First-principles data

Within DFT (r2SCAN), RhIrO4 (Cmmm) is found to have a solar absorptance of a flat surface of 64 % and a luminous transmittance in daylight (200 nm film) of 2 %.
Within DFT (r2SCAN), PaRuSn (Pnma) is found to have an energy above the convex hull of competing phases of 31 meV/atom and a D(EF) of 0.89 per eV per atom.
Within r2SCAN+rVV10, RhAsS (Pca21) is found to have a V/N of 16 Å³/atom.
Li4MgAl (Immm) was studied in anisotropic Eliashberg theory in r2SCAN, where its anisotropic Migdal–Eliashberg critical temperature Tc calculated with r²SCAN equals 0.3 K.
LaRuGe (P4/nmm) was studied in DFT (r2SCAN), where its ρ(300 K) for 8 nm × 8 nm wire from r2SCAN equals 66.7 micro-ohm cm.
HgC2N3 (P-1) was studied in hybrid DFT (HSE06), where its calculated band gap equals 3.7 eV.
Within DFT (r2SCAN), PbFeO3 (I4mm) is found to have a mass per unit volume of 8.53 g/cm³ and a cohesive energy Ec of 4.54 eV/atom.
NaTl2TaTe4 (I-42m) was studied in r2SCAN+rVV10, where its V/N equals 34 Å³/atom.
SrAl2H2 (P-3m1) was studied in PBEsol with the coupling to phonons, where its electronic specific heat coefficient γ equals 0.70 mJ/(mol K²).
Within r2SCAN+rVV10, thorium nitride chloride (ThNCl) (P4/nmm) is found to have an electron effective mass of 0.68 mₑ.
Y5In2As (Amm2) was studied in DFT (r2SCAN), where its signed spin polarisation of the current (majority +, minority −) equals 0.0 %, its minimum directional plasma frequency equals 0.82 eV, its largest principal value of the plasma frequency tensor equals 1.11 eV, its bulk resistivity times mean free path, ρ0λ equals 77.0 10⁻¹⁶ Ω m², its best-axis resistivity scaling figure of merit ρ0 × λ equals 65.1 10⁻¹⁶ Ω m² and its ρλ along the worst axis equals 104.8 10⁻¹⁶ Ω m².
hexagonal YPdAl was studied in DFT (r2SCAN), where its V/N equals 20 Å³/atom.
Within DFT (r2SCAN), SrHf2S4 (P2/m) is found to have a photon-energy span of the optically clear window above the lowest-lying plasmon mode of 0.00 eV, a hyperbolic window width ΔE of 1.11 eV, a CIELAB chroma C*ab of 18, a color coordinate L* of 44, an a* of 9 and a b* (yellowness/blueness) of -15.
Within DFT (r2SCAN), TiRuRhIn (F-43m) is found to have a V/N of 15 Å³/atom.
chalcopyrite lithium indium telluride (I-42d) was studied in r2SCAN+rVV10 (remark: without LO-TO splitting), where its highest-frequency Γ mode without LO–TO splitting equals 332 cm-1.
Hg2MoO2F4 (C2) was studied in r2SCAN+rVV10, where its mass per unit volume equals 7.06 g/cm³, its energy above the convex hull of competing phases equals 32 meV/atom and its cohesive energy Ec equals 3.81 eV/atom.
Within DFT (r2SCAN), BiAlO3 (Amm2) is found to have an enthalpy of formation of -2.3 eV/atom.
Within r2SCAN+D4, antimony selenoiodide (SbSeI) (C2/m) is found to have an enthalpy of formation of -0.4 eV/atom. In the lab, SbSeI (Pnma) shows a formation enthalpy of -22.3 kcal/mol (vapour pressure measurement).
Within DFT (r2SCAN), 4H-cadmium bromide is found to have an optical dielectric constant calculated with r2SCAN of 3.85.
Pt6ZnGa (Fm-3m) was studied in r2SCAN with the coupling to phonons, where its linear specific heat coefficient at the r2SCAN level equals 23.89 mJ/(mol K²).
Within r2SCAN, at 300 K with vibrations, Li5NdB16O28 (P1) is found to have an equilibrium volume at room temperature (r2SCAN + phonons) of 9.76 Å³/atom.
SrZrN2 (R-3m) was studied in r2SCAN, on the structure from r2SCAN+rVV10, where its electronic contribution to the dielectric constant (r2SCAN) equals 9.11.
PdPtAl4 (P4/mmm) was studied in DFT (r2SCAN), where its minimum plasma energy over polarizations equals 7.90 eV, its solar absorptance of a flat surface equals 17 %, its localized surface plasmon resonance quality factor −ε1/ε2 at 633 nm equals 4.15, its power reflection coefficient at 633 nm equals 90 % and its luminous transmittance in daylight (10 nm film) equals 57 %.
Within r2SCAN+rVV10, Cs2ThI6 (Fm-3m) is found to have a mass per unit volume of 4.91 g/cm³, an energy above the convex hull of competing phases of -60 meV/atom and a cohesive energy Ec of 3.50 eV/atom.
Ca2ThS3 (C2/m) was studied in r2SCAN, for the best-conducting or the mean polarisation (remark: above a zero of ε1 at 1.84 eV that is too damped to count), where its lowest plasmon resonance energy (max-conductivity or avg. polarization) equals 12.15 eV.
Within DFT-PBEsol, LiNb2In2 (I4/mmm) is found to have a net spin moment of 0.0 μ_B/atom.
Within DFT (r2SCAN), Ag6ZnGa (Fm-3m) is found to have an enthalpy of formation of 0.0 eV/atom.
Within a learned potential, on a structure that the potential relaxed and DFT didn't, ZrIrGa (F-43m) is found to have a volume after relaxation with a machine-learning interatomic potential instead of DFT of 19.36 Å³/atom, an E_f (MLIP energy and geometry, not DFT-relaxed) of -0.607 eV/atom and a MLIP energy above competing phases (MLIP-relaxed structure, no DFT relaxation) of 295 meV/atom.
TlGe3TeI5 (P3m1) was studied in HSE06 with spin-orbit coupling, where its VBM Rashba splitting coefficient calculated with HSE06 equals 1.03 eV Å, its overall proportion of CBM spin polarization along one axis from HSE06 equals 50 %, its HSE06 lowest direct band gap minus fundamental band gap, both including spin–orbit coupling equals 0.05 eV, its HSE06 overall share of valence-band-edge spins along a single axis equals 50 % and its valley splitting Δv of the valence band edge at the HSE06 level equals 0.000 meV.
Within r2SCAN, of the electrons alone, at long wavelengths, LuAlF6 (I4/m) is found to have a refractive index (RI) of 1.389 and a birefringence δ of 0.000.
CsSiPTe (C2) was studied in r2SCAN+rVV10, where its K0 equals 16 GPa.
Within DFT (r2SCAN), Ni3Bi5S2 (P-3m1) is found to have a r.m.s. velocity on the Fermi surface of 5.07 10⁵ m/s and an ωp,mid/ωp,min of 2.0.